Relaxed structures from a DFT study of these cases:
- an O vacancy with added F near the interface of amorphous Al2O3 on amorphous SiO2
- an O vacancy near the interface of amorphous Al2O3 on amorphous SiO2

They can include metastable forms and reference structures, such as a clean host or a free molecule. Learned potentials proposed many of the starting structures, and made any amorphous part.

A periodic cell (Al52FO147Si35, net moment 1 μB), relaxed in r2SCAN:
235
Lattice="11 0 0 0 11 0 0 0 24.3453" pbc="T T T"
Si 7.091 7.355 0.146
Al 2.41 8.204 0.096
Al 5.237 1.014 0.224
Al 2.504 3.044 0.215
O 2.891 6.284 0.15
O 4.23 8.55 0.293
Si 8.936 5.127 0.419
O 1.138 1.988 0.524
Al 6.029 4.73 0.582
O 3.993 2.209 0.703
O 2.454 10.069 0.741
Al 1.087 0.191 0.767
Al 10.577 2.826 0.923
O 9.388 1.637 1.141
O 6.074 6.489 1.129
Al 9.801 7.753 1.121
O 8.029 8.296 1.139
O 7.693 4.33 1.188
O 2.651 4.084 1.717
O 9.548 6.048 1.66
O 1.81 7.737 1.722
Al 4.049 9.72 1.725
O 5.112 0.15 1.791
Al 2.384 5.996 1.939
O 5.465 4.109 2.122
Al 4.046 3.137 2.336
O 10.944 3.668 2.444
O 10.439 8.641 2.415
Al 8.507 1.275 2.53
O 0.704 10.832 2.483
Al 7.281 9.146 2.635
O 5.607 8.547 2.663
O 7.473 10.867 2.726
Al 5.395 6.77 2.823
Al 1.324 9.111 2.775
Al 7.146 4.115 3.011
Al 10.325 5.272 3.073
O 7.123 2.283 3.189
O 3.704 6.366 3.155
O 3.092 9.727 3.211
Al 5.885 0.896 3.271
O 1.213 5.561 3.34
O 4.437 2.034 3.667
Al 1.236 3.675 3.703
O 8.805 4.327 3.792
Al 0.381 0.784 3.897
O 9.694 1.41 3.862
O 1.671 1.955 3.95
O 6.407 5.687 3.896
O 8.124 8.405 3.97
Al 10.045 8.255 4.113
O 9.927 6.501 4.281
O 2.835 4.003 4.441
O 0.862 8.559 4.408
Al 2.902 5.768 4.732
Al 3.796 10.216 4.723
O 5.506 10.796 4.667
Al 3.219 2.292 5.034
Al 9.404 2.689 5.084
O 0.001 3.562 5.196
Al 9.011 5.432 5.394
O 0.348 10.946 5.47
Al 7.519 8.321 5.629
O 3.05 0.531 5.65
Al 6.09 5.971 5.707
O 3.297 8.821 5.694
O 4.314 5.655 5.787
O 5.821 7.781 5.934
Al 1.499 8.312 6.018
O 8.434 3.813 6.096
O 1.933 6.586 6.143
O 7.871 6.603 6.061
O 7.899 10.034 6.128
Al 6.406 0.054 6.241
Al 9.611 10.745 6.157
O 9.552 1.516 6.457
Al 1.647 0.139 6.643
O 6.573 1.696 6.598
F 10.679 8.073 6.594
O 3.553 2.936 6.723
O 10.263 5.544 6.69
Al 10.976 3.992 6.932
Al 4.519 8.515 6.89
O 6.103 4.615 6.955
Al 7.159 3.207 7.121
O 5.496 9.958 7.222
Al 4.348 4.533 7.255
O 1.623 9.548 7.469
O 1.545 4.239 7.645
O 1.278 1.502 7.674
Al 1.907 5.939 7.835
Al 9.954 6.853 7.802
O 9.96 10.675 7.944
Al 10.507 1.403 8.213
Al 2.515 2.816 8.251
O 10.15 3.176 8.307
O 3.594 5.877 8.336
O 8.834 8.138 8.437
O 0.548 6.824 8.612
O 3.958 8.719 8.58
O 8.785 5.728 8.794
O 7.392 3.335 8.926
O 4.291 3.636 8.988
Al 5.657 9.578 8.972
Al 8.905 9.787 9.025
Al 2.387 9.352 9.079
O 7.271 10.391 9.219
Al 9.014 4.059 9.337
Al 7.805 7.063 9.396
O 6.249 7.91 9.59
O 5.021 0.082 9.722
Al 5.873 3.644 9.837
O 1.983 2.704 9.948
O 2.412 10.82 10.031
O 10.84 1.061 10.066
Al 3.777 5.313 10.146
O 1.875 5.384 10.25
O 5.669 5.278 10.413
Al 0.783 6.783 10.373
O 1.931 8.171 10.387
Al 6.653 0.616 10.474
O 9.553 9.868 10.626
Al 1.573 1.217 10.794
O 8.292 1.202 10.82
O 9.815 4.137 10.879
Si 9.663 0.4 11.067
O 5.931 2.382 11.092
O 7.836 6.773 11.123
O 4.064 6.855 11.146
Al 4.028 10.801 11.148
Al 5.916 6.955 11.22
O 10.389 7.22 11.236
Al 1.613 3.902 11.325
O 3.4 4.088 11.744
Si 2.989 7.951 11.679
O 5.848 10.882 11.927
O 3.719 9.305 11.95
O 3.115 0.966 12.105
O 0.956 2.317 12.176
O 7.608 3.958 12.186
Si 9.101 7.049 12.162
Si 9.191 4.252 12.37
O 10.19 0.563 12.591
Si 6.468 2.929 12.588
O 0.95 4.901 12.637
O 2.051 7.312 12.813
O 6.076 7.751 12.784
O 9.267 5.707 13.049
O 8.646 8.232 13.158
Si 10.772 1.93 13.259
Si 3.761 3.98 13.34
O 9.728 3.129 13.368
O 5.368 3.811 13.385
Si 6.148 0.218 13.485
O 6.929 1.654 13.473
Si 1.681 5.927 13.616
Si 3.285 1.072 13.737
Si 7.143 8.395 13.8
O 3.146 2.653 14.063
O 3.113 5.263 14.1
O 6.958 9.999 14.114
O 4.718 0.482 14.189
O 2.196 0.174 14.509
O 0.131 1.632 14.791
O 0.695 6.362 14.8
O 7.084 7.704 15.258
Si 1.066 0.596 15.595
O 0.262 10.332 16.147
Si 10.962 6.503 16.218
O 9.775 5.417 16.445
O 10.312 7.975 16.429
O 1.76 1.341 16.822
Si 6.861 7.829 16.847
O 5.375 7.284 17.193
O 1.101 6.298 17.333
Si 10.667 9.319 17.256
O 7.069 9.406 17.302
O 8.137 1.184 17.647
O 7.776 6.715 17.586
O 1.697 3.768 17.684
Si 8.809 5.491 17.758
O 8.14 3.997 17.947
O 3.184 8.334 17.895
O 9.422 9.971 18.033
Si 1.827 2.238 18.139
Si 7.937 10.576 18.086
Si 1.845 5.253 18.29
O 3.403 5.706 18.288
Si 4.207 7.127 18.266
O 0.685 8.963 18.445
Si 7.978 2.52 18.629
O 3.255 1.993 18.866
O 9.721 5.989 19.003
Si 2.182 8.979 18.983
O 0.692 1.764 19.219
O 6.499 2.268 19.28
O 2.597 10.497 19.253
O 7.238 10.733 19.553
O 1.109 5.231 19.746
O 4.741 7.303 19.803
Si 3.284 0.774 19.937
O 9.021 2.49 19.895
Si 6.309 0.92 20.185
O 4.789 0.417 20.271
Si 10.658 5.742 20.298
O 2.333 8.079 20.325
Si 0.732 1.398 20.815
Si 3.693 7.541 21.026
O 10.868 0.104 21.224
O 2.316 1.196 21.193
O 9.759 4.73 21.177
Si 9.539 3.16 21.295
O 10.939 6.947 21.297
O 6.653 1.247 21.697
O 0.016 2.579 21.653
O 3.47 6.207 21.899
O 4.288 8.708 21.971
O 9.901 9.025 22.273
O 8.476 2.887 22.484
Si 0.005 7.877 22.606
Si 10.125 10.583 22.589
O 8.701 0.292 22.888
Si 7.673 1.534 22.9
O 1.516 8.307 22.97
O 2.543 4.034 23.177
Si 3.482 5.335 23.258
Si 5.032 9.131 23.31
O 6.443 8.3 23.392
O 5.098 10.701 23.463
O 5 4.846 23.59
O 8.002 6.154 23.856
O 0.01 10.679 23.91
O 10.454 7.237 23.99
O 6.752 1.788 24.213
O 10.07 4.167 24.249

A periodic cell (Al52FO147Si35, charge +1), relaxed in r2SCAN:
235
Lattice="11 0 0 0 11 0 0 0 24.3453" pbc="T T T"
Al 2.413 8.13 0.095
Al 5.282 1.013 0.194
Al 2.51 2.986 0.206
O 2.906 6.255 0.154
Si 7.122 7.374 0.252
Si 8.92 5.098 0.412
O 4.204 8.599 0.382
O 1.124 1.942 0.484
Al 6.017 4.759 0.599
O 4.022 2.181 0.687
O 2.328 10.1 0.692
Al 0.932 0.171 0.759
Al 10.572 2.784 0.881
O 9.452 1.541 1.168
O 7.677 4.307 1.184
O 6.071 6.496 1.185
Al 9.865 7.69 1.176
O 8.109 8.238 1.27
Al 3.843 9.923 1.592
O 2.654 4.014 1.729
O 9.578 5.974 1.66
O 1.859 7.716 1.746
O 5.118 0.124 1.766
Al 2.423 5.96 1.947
O 5.46 4.105 2.134
Al 4.07 3.09 2.318
O 10.974 3.568 2.421
Al 8.495 1.22 2.518
O 10.529 8.504 2.518
O 0.645 10.782 2.507
Al 1.327 9.075 2.789
Al 7.449 9.062 2.817
O 7.49 10.801 2.76
Al 5.458 6.695 2.923
Al 7.141 4.053 3.007
Al 10.346 5.139 3.033
O 5.885 8.367 3.044
O 7.098 2.226 3.131
Al 5.897 0.838 3.247
O 3.736 6.309 3.176
O 3.102 9.736 3.177
O 1.228 5.503 3.298
O 4.413 1.966 3.648
Al 1.272 3.632 3.674
O 8.819 4.192 3.768
Al 0.314 0.759 3.899
O 9.625 1.356 3.909
O 1.627 1.901 4.007
O 6.473 5.578 3.963
O 9.972 6.334 4.249
Al 10.209 8.034 4.219
O 8.455 8.525 4.174
O 2.848 3.949 4.454
O 0.94 8.547 4.495
Al 2.954 5.702 4.742
Al 3.858 10.198 4.683
O 5.536 10.811 4.688
Al 3.214 2.233 5.036
Al 9.39 2.721 5.043
O 10.989 3.588 5.155
Al 9.052 5.35 5.384
O 0.175 10.86 5.463
O 2.986 0.439 5.618
O 3.498 8.761 5.652
O 4.369 5.654 5.784
Al 6.166 5.94 5.763
Al 7.708 8.292 5.782
Al 1.812 8.283 5.978
O 8.422 3.814 6.096
O 7.964 6.532 6.089
O 1.958 6.553 6.15
O 5.993 7.746 6.095
O 8.008 10.097 6.132
Al 6.46 0.058 6.229
F 10.015 8.161 6.205
Al 9.567 10.945 6.317
O 9.621 1.662 6.521
Al 1.552 0.102 6.59
O 6.653 1.689 6.592
O 3.586 2.88 6.712
O 10.296 5.529 6.689
Al 10.989 3.961 6.915
Al 4.657 8.511 6.931
O 6.109 4.602 7.012
Al 7.177 3.206 7.149
O 5.597 9.97 7.243
Al 4.341 4.53 7.252
O 1.612 9.479 7.375
O 1.577 4.213 7.586
O 1.275 1.472 7.65
Al 9.816 6.843 7.723
Al 1.857 5.92 7.903
O 9.956 10.759 8.036
Al 2.539 2.794 8.235
Al 10.562 1.476 8.336
O 3.585 5.892 8.313
O 10.192 3.24 8.37
O 8.771 8.186 8.426
O 0.454 6.951 8.489
O 3.965 8.79 8.552
O 8.726 5.76 8.781
O 7.403 3.34 8.948
O 4.27 3.638 8.973
Al 2.385 9.391 9.039
Al 5.673 9.644 9.005
Al 8.907 9.815 9.099
O 7.285 10.434 9.281
Al 9.005 4.103 9.359
Al 7.757 7.098 9.413
O 6.212 7.959 9.604
O 5.028 0.163 9.701
Al 5.858 3.679 9.822
O 1.933 2.733 9.912
O 2.398 10.875 9.967
O 10.846 1.1 10.134
Al 3.748 5.34 10.117
O 1.776 5.446 10.078
Al 0.69 6.868 10.276
O 1.889 8.208 10.324
O 5.637 5.315 10.387
Al 6.654 0.685 10.501
O 9.572 9.907 10.684
Al 1.586 1.261 10.826
O 8.297 1.242 10.874
O 9.805 4.19 10.896
Si 9.663 0.439 11.136
O 5.926 2.432 11.086
O 7.781 6.791 11.129
O 4.005 6.873 11.12
Al 4.023 10.855 11.111
Al 1.519 3.973 11.244
Al 5.863 6.989 11.228
O 10.309 7.277 11.17
Si 2.943 7.995 11.632
O 3.317 4.167 11.661
O 3.711 9.336 11.851
O 5.811 10.943 11.925
O 3.069 0.991 12.071
Si 9.055 7.104 12.15
O 0.94 2.4 12.181
O 7.601 4.003 12.207
Si 9.181 4.313 12.392
O 0.901 5.038 12.514
O 10.199 0.624 12.648
Si 6.44 2.99 12.588
O 2.008 7.417 12.793
O 6.023 7.79 12.785
O 9.25 5.778 13.048
O 8.592 8.295 13.127
Si 10.778 2.004 13.295
O 5.308 3.895 13.306
Si 3.7 4.043 13.265
O 9.736 3.206 13.396
Si 6.1 0.269 13.491
O 6.867 1.715 13.488
Si 1.627 6.01 13.556
Si 3.236 1.12 13.712
Si 7.095 8.439 13.798
O 3.11 2.708 13.992
O 3.05 5.319 14.022
O 6.902 10.043 14.112
O 4.66 0.525 14.172
O 2.139 0.22 14.463
O 0.132 1.708 14.83
O 0.645 6.394 14.753
O 7.065 7.738 15.25
Si 1.048 0.624 15.601
O 0.246 10.356 16.147
Si 10.957 6.515 16.199
O 9.78 5.422 16.436
O 10.316 7.987 16.427
O 1.795 1.326 16.821
Si 6.865 7.838 16.847
O 5.384 7.29 17.203
O 1.125 6.288 17.279
Si 10.674 9.326 17.261
O 7.081 9.41 17.31
O 8.136 1.18 17.629
O 7.784 6.716 17.564
O 1.712 3.757 17.655
Si 8.817 5.495 17.751
O 8.157 3.997 17.95
O 3.198 8.333 17.918
Si 1.847 2.235 18.134
O 9.437 9.975 18.05
Si 7.95 10.578 18.091
Si 1.857 5.246 18.251
O 3.413 5.702 18.273
Si 4.217 7.121 18.274
O 0.698 8.948 18.44
Si 7.981 2.513 18.612
O 3.273 2.001 18.867
O 9.728 6.007 18.995
Si 2.19 8.983 18.994
O 0.712 1.762 19.216
O 2.578 10.51 19.244
O 6.5 2.269 19.265
O 7.265 10.746 19.566
O 1.116 5.222 19.703
O 4.744 7.28 19.819
Si 3.295 0.772 19.925
O 9.025 2.449 19.878
O 4.797 0.378 20.232
Si 6.304 0.921 20.168
Si 10.671 5.717 20.277
O 2.356 8.11 20.356
Si 0.756 1.378 20.809
Si 3.698 7.509 21.041
O 9.763 4.694 21.136
O 10.918 0.065 21.224
O 2.34 1.196 21.193
Si 9.548 3.127 21.267
O 10.984 6.871 21.329
O 6.587 1.276 21.694
O 0.017 2.543 21.651
O 3.436 6.158 21.884
O 4.333 8.598 22.056
O 9.909 8.963 22.204
O 8.486 2.855 22.462
Si 10.1 10.523 22.531
Si 0.017 7.841 22.602
O 8.67 0.242 22.765
Si 7.674 1.504 22.848
O 1.526 8.279 22.978
O 2.543 3.999 23.19
Si 3.48 5.3 23.246
Si 5.035 9.124 23.375
O 6.48 8.378 23.55
O 5.015 10.702 23.462
O 5.002 4.838 23.598
O 7.995 6.172 23.901
O 10.881 10.595 23.922
O 10.471 7.239 24.011
O 6.822 1.718 24.216
O 10.039 4.124 24.235

A periodic cell (Al52FO147Si35, charge -1), relaxed in r2SCAN:
235
Lattice="11 0 0 0 11 0 0 0 24.3453" pbc="T T T"
O 2.812 6.289 0.011
Al 2.538 2.97 0.119
Si 7.152 7.329 0.128
Al 2.411 8.22 0.078
Al 5.237 0.959 0.231
O 4.243 8.514 0.289
Si 8.927 5.07 0.406
O 1.154 1.926 0.503
Al 5.965 4.673 0.552
O 3.998 2.15 0.676
Al 1.096 0.137 0.812
O 2.485 10.053 0.76
Al 10.589 2.743 0.93
O 6.096 6.445 1.038
O 7.654 4.284 1.119
O 9.395 1.556 1.156
Al 9.845 7.688 1.188
O 8.077 8.237 1.17
O 2.667 4.093 1.498
O 9.524 5.975 1.665
O 1.797 7.72 1.687
O 5.13 0.051 1.764
Al 2.329 5.936 1.773
Al 4.059 9.644 1.763
O 5.43 4.075 2.103
Al 3.95 3.185 2.4
O 10.896 3.501 2.491
O 10.466 8.546 2.523
O 0.731 10.769 2.547
Al 8.489 1.249 2.553
Al 5.42 6.71 2.716
O 5.666 8.474 2.663
Al 7.335 9.087 2.697
O 7.492 10.814 2.741
O 3.719 6.299 2.919
Al 1.333 9.018 2.857
Al 7.129 4.067 2.975
Al 10.287 5.141 3.047
O 7.077 2.234 3.133
O 1.165 5.447 3.113
Al 5.86 0.825 3.245
O 3.118 9.573 3.27
O 4.404 1.907 3.582
Al 1.192 3.648 3.716
O 8.777 4.221 3.786
O 6.471 5.694 3.772
O 9.654 1.385 3.918
Al 0.32 0.714 3.956
O 2.977 3.864 4.043
O 8.237 8.43 4.043
O 1.546 1.944 4.102
Al 10.093 8.071 4.211
O 10.003 6.345 4.296
Al 3.029 5.627 4.463
O 0.863 8.497 4.523
O 5.497 10.704 4.633
Al 3.823 10.066 4.813
Al 3.214 2.171 4.944
Al 9.435 2.704 5.13
O 10.973 3.732 5.259
Al 9.099 5.394 5.478
O 4.426 5.595 5.49
O 0.2 10.853 5.507
O 3.016 0.453 5.569
Al 6.178 5.973 5.602
O 1.911 6.198 5.636
Al 7.661 8.285 5.756
O 3.385 8.657 5.802
Al 1.769 7.872 5.908
O 7.885 6.518 5.961
F 9.746 8.543 5.979
O 5.923 7.731 6.135
O 7.896 10.087 6.109
Al 6.361 0.008 6.203
O 8.49 3.816 6.153
Al 9.563 10.753 6.325
O 6.526 1.683 6.429
O 9.529 1.529 6.526
O 3.487 3.024 6.546
Al 1.627 0.128 6.671
O 6.102 4.586 6.812
O 10.206 5.747 6.894
Al 7.12 3.17 7.022
Al 0.062 4.217 7.014
Al 4.331 4.64 7.024
Al 4.506 8.255 7.126
O 5.42 9.941 7.199
O 1.215 1.702 7.492
O 1.645 4.489 7.685
O 1.573 7.887 7.706
O 3.864 6.337 7.975
Al 2.498 2.951 8.097
O 9.914 10.657 8.055
Al 10.499 1.497 8.151
O 10.176 3.295 8.32
Al 1.863 6.177 8.325
Al 9.709 6.625 8.335
Al 2.152 9.486 8.53
O 8.624 8.027 8.633
O 3.856 8.963 8.706
O 7.322 3.183 8.819
O 4.297 3.876 8.781
O 8.47 5.596 9.049
Al 5.561 9.821 8.951
Al 8.775 9.749 9.106
O 7.214 10.597 9.119
O 0.204 6.347 9.209
Al 8.908 3.906 9.408
Al 7.292 6.825 9.622
Al 5.849 3.706 9.671
Al 4.19 5.8 9.724
O 6.101 8.245 9.734
O 2.102 2.721 9.82
O 5.966 5.479 9.832
O 4.99 0.239 9.919
O 2.43 5.482 9.948
O 2.131 10.746 9.928
O 10.819 1.214 9.99
Al 6.716 0.735 10.485
Al 1.492 1.318 10.706
O 8.32 1.526 10.666
O 1.887 8.005 10.714
O 9.392 10.086 10.691
Al 3.633 10.682 10.849
O 9.681 4.17 10.947
Al 0.609 6.79 10.856
Si 9.614 0.629 10.994
O 5.899 2.575 11.099
Al 1.927 4.069 11.055
O 4.336 6.862 11.239
O 7.555 7.181 11.364
O 10.201 7.573 11.408
Al 5.808 8.035 11.539
Si 3.122 7.874 11.727
O 4.061 9.208 11.694
O 3.457 3.96 11.845
O 6.564 10.704 11.918
O 2.869 0.777 12.025
O 1.002 2.63 12.042
O 1.107 5.508 12.123
Si 8.923 7.305 12.296
O 7.533 4.105 12.368
Si 9.112 4.402 12.431
O 10.2 0.872 12.491
Si 6.378 3.059 12.637
O 9.184 5.886 13.041
Si 10.872 2.192 13.163
O 2.537 7.424 13.178
O 5.999 8.201 13.249
Si 6.34 0.232 13.416
Si 3.689 3.823 13.413
O 8.638 8.434 13.403
O 6.872 1.769 13.471
O 9.869 3.41 13.452
Si 3.285 0.87 13.622
O 5.299 3.854 13.55
Si 1.746 6.051 13.574
O 4.756 0.271 13.781
O 3.205 2.416 14.068
O 2.813 4.978 14.162
Si 7.221 8.684 14.157
O 2.27 0.008 14.538
O 7.093 10.284 14.482
O 0.358 1.737 14.628
O 0.585 6.339 14.649
Si 1.114 0.616 15.507
O 7.28 7.861 15.531
Si 10.94 6.519 16.128
O 0.149 10.457 16.058
O 9.695 5.518 16.431
O 10.399 8.026 16.356
O 1.788 1.306 16.785
Si 6.87 7.868 17.072
O 1.103 6.222 17.201
O 5.386 7.241 17.208
Si 10.675 9.39 17.177
O 6.965 9.429 17.593
O 8.15 1.201 17.697
O 1.614 3.709 17.689
Si 8.828 5.529 17.815
O 7.77 6.747 17.817
O 3.141 8.243 17.827
O 8.187 4.019 17.979
O 9.401 9.949 17.983
Si 1.816 2.179 18.121
Si 1.829 5.213 18.221
O 3.397 5.631 18.196
Si 4.178 7.061 18.231
Si 7.953 10.61 18.192
O 0.725 9.087 18.355
Si 8.01 2.547 18.665
O 3.252 2.001 18.854
Si 2.214 8.99 18.914
O 9.803 5.977 19.024
O 2.754 10.473 19.137
O 0.702 1.641 19.198
O 6.53 2.327 19.318
O 1.17 5.271 19.71
O 7.371 10.837 19.702
O 4.691 7.263 19.766
Si 3.339 0.757 19.896
O 9.059 2.494 19.921
O 4.849 0.453 20.256
Si 6.356 0.994 20.251
Si 10.729 5.73 20.325
O 2.327 8.132 20.287
Si 0.757 1.31 20.806
Si 3.66 7.526 21.002
O 2.343 1.093 21.153
O 9.85 4.696 21.197
O 10.884 0.042 21.265
Si 9.604 3.129 21.325
O 10.992 6.921 21.344
O 0.081 2.523 21.631
O 6.631 1.365 21.761
O 3.408 6.158 21.804
O 4.322 8.631 21.973
O 9.885 8.977 22.309
O 8.558 2.851 22.528
Si 0.036 7.872 22.644
Si 10.119 10.535 22.63
O 8.688 0.255 22.868
O 1.538 8.373 22.936
Si 7.697 1.528 22.953
O 2.545 3.959 23.064
Si 3.435 5.294 23.175
Si 5.058 9.094 23.313
O 6.493 8.3 23.4
O 5.119 10.669 23.421
O 4.96 4.838 23.539
O 8.09 6.155 23.82
O 10.986 10.626 23.965
O 10.552 7.242 24.054
O 6.777 1.737 24.265
O 10.092 4.115 24.285

A periodic cell (Al52FO147Si35, charge +1), relaxed in r2SCAN:
235
Lattice="11 0 0 0 11 0 0 0 24.3453" pbc="T T T"
Al 5.343 0.982 0.143
Al 2.394 8.296 0.063
Al 2.503 2.895 0.175
O 2.874 6.299 0.214
Si 7.119 7.385 0.267
O 1.067 1.913 0.383
Si 8.901 5.11 0.421
O 4.192 8.657 0.38
O 4.074 2.15 0.565
Al 6.002 4.79 0.602
O 2.348 10.219 0.619
Al 0.868 0.173 0.743
Al 10.534 2.775 0.821
O 9.453 1.505 1.149
O 7.654 4.312 1.175
O 6.061 6.517 1.203
Al 9.864 7.689 1.196
O 8.109 8.251 1.275
Al 3.817 9.988 1.591
O 5.134 0.147 1.746
O 9.553 5.973 1.675
O 1.874 7.913 1.729
O 2.623 3.724 1.806
Al 2.397 6.224 1.964
O 5.437 4.102 2.114
Al 4.155 2.957 2.224
O 10.944 3.515 2.375
Al 8.495 1.229 2.513
O 10.529 8.506 2.541
O 0.619 10.832 2.506
Al 7.455 9.062 2.834
Al 1.286 9.163 2.85
O 7.496 10.802 2.773
Al 5.453 6.72 2.946
Al 7.13 4.062 3.008
Al 10.338 5.082 3.028
O 7.082 2.229 3.1
O 1.192 5.516 3.058
O 5.882 8.388 3.054
O 3.707 6.384 3.205
O 3.076 9.829 3.18
Al 5.915 0.826 3.254
Al 1.496 3.657 3.274
O 4.412 1.955 3.647
O 8.796 4.206 3.752
Al 0.306 0.855 3.892
O 9.595 1.37 3.92
O 1.639 1.969 3.949
O 6.436 5.573 3.96
Al 10.211 7.997 4.232
O 8.459 8.487 4.17
O 10.055 6.29 4.27
O 2.797 4.026 4.46
O 0.935 8.564 4.521
Al 3.85 10.258 4.692
O 5.542 10.813 4.693
Al 3.009 5.725 4.801
Al 3.173 2.303 5.02
Al 9.362 2.693 5.103
O 10.887 3.581 5.223
Al 9.114 5.3 5.394
O 0.182 10.917 5.447
O 2.97 0.493 5.615
O 3.516 8.793 5.637
O 4.406 5.678 5.82
Al 6.21 5.926 5.783
Al 7.745 8.267 5.796
Al 1.835 8.31 5.987
O 8.36 3.806 6.086
O 7.991 6.497 6.057
O 6.029 7.736 6.125
O 8.012 10.08 6.126
Al 6.471 0.054 6.234
O 1.98 6.578 6.157
F 9.981 8.174 6.199
Al 9.576 10.909 6.32
Al 1.548 0.136 6.589
O 9.536 1.615 6.572
O 6.609 1.687 6.608
O 3.572 2.923 6.705
O 10.303 5.537 6.738
Al 0.004 3.967 6.933
Al 4.676 8.516 6.918
O 6.111 4.612 7.06
Al 7.156 3.194 7.169
O 5.603 9.973 7.247
Al 4.348 4.545 7.282
O 1.622 9.506 7.367
O 1.579 4.237 7.616
O 1.257 1.497 7.652
Al 9.813 6.836 7.762
Al 1.855 5.939 7.922
O 9.99 10.713 8.037
Al 2.533 2.811 8.238
Al 10.535 1.466 8.327
O 3.581 5.901 8.335
O 10.181 3.235 8.371
O 8.755 8.176 8.431
O 0.457 6.98 8.506
O 3.964 8.787 8.537
O 8.715 5.756 8.806
O 7.399 3.327 8.968
O 4.267 3.639 8.985
Al 2.392 9.402 9.033
Al 5.677 9.643 9.005
Al 8.911 9.806 9.103
O 7.292 10.436 9.278
Al 9.001 4.092 9.368
Al 7.741 7.093 9.428
O 6.205 7.965 9.622
O 5.033 0.158 9.705
Al 5.855 3.681 9.835
O 1.928 2.743 9.917
O 2.404 10.883 9.963
O 10.84 1.095 10.13
Al 3.743 5.347 10.134
O 1.77 5.462 10.1
Al 0.693 6.888 10.294
O 1.894 8.226 10.327
O 5.634 5.318 10.401
Al 6.657 0.683 10.503
O 9.566 9.903 10.692
Al 1.582 1.266 10.819
O 8.297 1.241 10.88
O 9.807 4.186 10.903
Si 9.662 0.436 11.139
O 5.922 2.429 11.097
O 7.775 6.796 11.146
O 4.004 6.883 11.132
Al 4.025 10.86 11.115
Al 1.512 3.975 11.25
Al 5.858 6.994 11.244
O 10.306 7.281 11.184
Si 2.942 8.007 11.637
O 3.315 4.172 11.668
O 3.705 9.348 11.869
O 5.817 10.94 11.93
O 3.075 1.004 12.064
O 0.936 2.395 12.182
O 7.601 4.001 12.213
Si 9.051 7.105 12.164
Si 9.181 4.31 12.399
O 0.898 5.025 12.533
Si 6.44 2.988 12.596
O 10.199 0.619 12.652
O 1.996 7.413 12.783
O 6.016 7.793 12.801
O 9.249 5.774 13.056
O 8.587 8.291 13.148
Si 10.777 2.001 13.297
O 5.307 3.893 13.314
Si 3.699 4.045 13.27
O 9.733 3.201 13.402
Si 6.1 0.269 13.495
O 6.87 1.714 13.496
Si 1.63 6.009 13.558
Si 3.235 1.125 13.705
Si 7.089 8.438 13.814
O 3.104 2.712 13.995
O 3.056 5.326 14.025
O 6.896 10.043 14.127
O 4.658 0.531 14.171
O 2.136 0.215 14.443
O 0.135 1.706 14.832
O 0.653 6.4 14.756
O 7.053 7.734 15.264
Si 1.051 0.612 15.587
O 0.244 10.342 16.124
Si 10.967 6.505 16.201
O 9.79 5.411 16.434
O 10.322 7.974 16.434
O 1.807 1.294 16.814
Si 6.868 7.827 16.863
O 5.398 7.265 17.241
Si 10.681 9.322 17.25
O 1.136 6.265 17.278
O 7.082 9.4 17.324
O 8.137 1.171 17.609
O 7.801 6.71 17.569
O 1.699 3.722 17.657
Si 8.835 5.491 17.753
O 3.201 8.294 17.926
O 8.178 3.992 17.953
O 9.445 9.972 18.04
Si 1.854 2.2 18.129
Si 7.959 10.573 18.085
Si 1.862 5.214 18.244
O 3.421 5.658 18.263
Si 4.216 7.082 18.292
O 0.709 8.958 18.428
Si 7.996 2.502 18.597
O 3.286 1.982 18.857
O 9.752 6.012 18.991
Si 2.197 8.967 18.99
O 0.731 1.699 19.214
O 2.612 10.486 19.242
O 6.515 2.268 19.251
O 7.291 10.75 19.568
O 1.129 5.198 19.701
O 4.713 7.229 19.849
Si 3.32 0.755 19.917
O 9.046 2.409 19.857
O 4.823 0.368 20.223
Si 6.325 0.924 20.16
Si 10.685 5.693 20.273
O 2.333 8.098 20.357
Si 0.786 1.343 20.813
O 9.759 4.663 21.101
Si 3.661 7.489 21.06
O 2.373 1.178 21.191
Si 9.575 3.095 21.239
O 10.967 0.034 21.276
O 0.006 6.811 21.36
O 0.051 2.53 21.623
O 6.6 1.298 21.684
O 3.364 6.164 21.931
O 4.308 8.58 22.067
O 9.895 8.915 22.163
O 8.538 2.814 22.449
Si 10.095 10.465 22.534
Si 0.009 7.816 22.604
O 8.67 0.197 22.724
Si 7.705 1.48 22.828
O 1.51 8.309 22.951
O 2.489 4.033 23.266
Si 3.428 5.328 23.304
Si 5.042 9.121 23.362
O 5.071 10.695 23.399
O 6.473 8.364 23.548
O 4.957 4.876 23.624
O 7.983 6.186 23.907
O 10.487 7.244 24.033
O 10.816 10.478 23.965
O 6.883 1.689 24.209
O 10.004 4.137 24.211
